## quadruple perovskite CaPd<sub>3</sub>V<sub>4</sub>O<sub>12</sub>, (211) surface, top layer O, then CaV (out of CaPdV<sub>2</sub>), O, O and O
r2SCAN results
work function: 4.9 eV

## Zr<sub>8</sub>CN<sub>2</sub> in #12, (110) surface, top layer half a layer of C, then Zr
r2SCAN results
work function: 3.0 eV

## RuZn3 in I4/mmm, (101) surface, ending in Zn over Zn, Zn and Ru
r2SCAN results
work function: 4.0 eV

## CuInSe2 in P-4m2, (100) surface, ending in InSe over CuSe
r²SCAN+rVV10 results
work function: 4.5 eV
measured: CuInSe2 (chalcopyrite, I-42d): work function = 5.2 eV

## Ca<sub>2</sub>Co<sub>12</sub>P<sub>7</sub> in #174, (10-10) surface, top layer CoP, then Co
r2SCAN results
work function: 4.6 eV

## Ba4Au3Si20 in Pm-3n, (110) surface, ending in BaAu over Si
r2SCAN results
work function: 3.6 eV

## Ba<sub>4</sub>Mo<sub>3</sub>O<sub>10</sub> in #139, (101) surface, top layer Ba, then O, Ba and O
r2SCAN results
work function: 1.6 eV

## Heusler Pd<sub>2</sub>TiIn, (110) surface, top layer Pd<sub>2</sub>TiIn, then Pd<sub>2</sub>TiIn
r2SCAN results
work function: 4.3 eV